First-principles data

## N occupying the oxygen site in a-InGaZnO4 cooled from the melt at 3 K/ps, O site originally coordinated by Zn (1.99 Å) and two In (2.03 and 2.05 Å)
HISS results
remark: a learned potential made the glass; not checked against measurements, and a related check on crystals missed; one site in one model
E_CBM - E(+1/-1): 1.31 eV
E(+1/-1) - E_VBM: 2.35 eV

## oxygen vacancy in amorphous Ga–Zn–O (Ga:Zn = 1:5), site average
HSE06 (relaxed in HSE06) results
remark: a learned potential made the glass; not checked against measurements; the RPA puts such levels lower in energy
E_CBM - E(+2/0): 0.39 eV
EC − ε(+2/0) after any downhill hop in each charge state: 0.18 eV
+2/0 transition level below the conduction band, with both charges kept at one site: 0.46 eV

## nitrogen incorporated in place of oxygen in the amorphous In2O3 network, O site, originally CN = 3 with r(O–In) = 2.04, 2.05, 2.10 Å
HSE06 (relaxed in HSE06) results
remark: a learned potential made the glass; not checked against measurements, and a related check on crystals missed; one site in one model; may include the glass's own relaxation
E_CBM - E(+1/0): -0.17 eV
E_CBM - E(0/-1): 0.41 eV
E(+1/-1) - E_VBM: 2.10 eV
E(+1/0) - E_VBM: 2.39 eV
E(0/-1) - E_VBM: 1.81 eV

## self-trapped holes (a peroxide at charge +2) in amorphous Ga2O3, on atoms within a few Å of an O site at the top of the valence band, originally bonded to Ga at 1.81 Å, Ga at 1.90 Å, Ga at 1.94 Å
r2SCAN results
remark: a learned potential made the glass; not checked against measurements, and a related check on crystals missed; a single hole may be bound too weakly; one site in one model; includes a lasting rearrangement of the glass
E_CBM - E(+2/+1): 2.35 eV
E_CBM - E(+1/0): 2.50 eV
E(+2/+1) - E_VBM: 0.15 eV
E(+1/0) - E_VBM: 0.01 eV

## O-site N in amorphous In-Zn mixed oxide ([In]:[Zn] = 1:5), O site, d(O–Zn) = 2.02, 2.04, 2.05 Å and d(O–In) = 2.30 Å in the defect-free cell
HSE06 results
remark: a learned potential made the glass; not checked against measurements, and a related check on crystals missed; the RPA puts such levels lower in energy; one site in one model
E_CBM - E(+1/-1): 0.54 eV

## an O vacancy in amorphous In-Ga-Zn oxide (In:Ga:Zn = 1:3:2), 168-atom sample no. 7
r2SCAN results
remark: a learned potential made the glass; not checked against measurements; the RPA puts such levels lower in energy
depth of the thermodynamic transition level ε(+2/0) below the CBM, using the most stable site for each charge: 0.25 eV

## substitutional Cl at the O site in a-InGaZnO with In:Ga:Zn = 2:3:1, O site originally coordinated by two Ga at 1.85 and 2.02 Å and one In at 2.09 Å
HSE06 results
remark: a learned potential made the glass; not checked against measurements; one site in one model
E_CBM - E(+1/-1): -1.21 eV

## (O2)_i in a-InZnO (In:Zn = 1:2), at a site beside a void where it rests at charge 0 as a triplet O2 molecule, with O bonded to no metal, and O bonded to Zn at 2.34 Å, Zn at 2.44 Å
HSE06 (relaxed in HSE06) results
remark: a learned potential made the glass; not checked against measurements, and a related check on crystals missed; one site in one model
E_CBM - E(-1/-2): 0.26 eV

## F on O's site in amorphous In-Ga-Zn oxide (In:Ga:Zn = 1:1:4), at an O site originally bonded to Zn at 1.94 Å, Zn at 1.99 Å, Zn at 2.01 Å, Zn at 2.02 Å
r2SCAN results
remark: a learned potential made the glass; not checked against measurements; one site in one model; may include the glass's own relaxation; in a larger cell the conduction band may take its electrons
E_CBM - E(+1/-1): -0.88 eV

## substitutional Cl at the O site in a-InGaZnO with In:Ga:Zn = 3:1:1, fourfold oxygen site, bonds of 1.96, 2.06 and 2.14 Å to Zn and 2.08 Å to In before defect formation
HSE06 (relaxed in HSE06) results
remark: a learned potential made the glass; not checked against measurements; one site in one model; the ion has left its site, so it's more like an interstitial near a neutral vacancy
E_CBM - E(+1/-1): -0.84 eV

## interstitial O in amorphous In-Zn-O with an In/Zn atomic ratio of 5/1, at a site where it rests at charge 0 as a peroxide ion, with O bonded to In at 2.31 Å, In at 2.36 Å, In at 2.42 Å, and O bonded to Zn at 2.06 Å, In at 2.20 Å, In at 2.39 Å
r2SCAN results
remark: a learned potential made the glass; not checked against measurements, and a related check on crystals missed; a single hole may be bound too weakly; one site in one model; a lower form of another sort isn't counted
E_CBM - E(0/-1): -0.15 eV
E_CBM - E(-1/-2): 0.55 eV
E(0/-1) - E_VBM: 1.18 eV
E(-1/-2) - E_VBM: 0.48 eV

## O2 molecule at an interstitial site in amorphous InGaZnO with an In:Ga:Zn ratio of 2:1:1, at the edge of a void, where it stays an S = 1 O2 molecule at net charge 0, one O with no metal neighbor and the other attached to Zn at 2.49 Å
r2SCAN results
remark: a learned potential made the glass; not checked against measurements, and a related check on crystals missed; one site in one model; includes a lasting rearrangement of the glass
E_CBM - E(0/-2): 0.37 eV